Simulation summary

| crystal | space group | theory | absorption cross section per unit volume of a small sphere in water from 400 to 700 nm [μm²/μm³] | absorption cross section per unit volume of a small sphere in water from 700 to 1350 nm [μm²/μm³] |
|---|---|---|---|---|
| Ni2S | C2/c | DFT-r2SCAN | 18 | 6.1 |
| monoclinic BaAu2As2 | P2_1/m | DFT-r2SCAN | 18 | 8.9 |
| tetragonal SrMg2PtAu | I4mm | DFT-r2SCAN | 28 | 5.9 |
| TmPt2Si | Pnma | DFT-r2SCAN | 14 | 5.4 |